First-principles data

[PBEsol] LaY (P63/mmc), (10-10) surface, 12.7 Å film: work function φ = 3.25 eV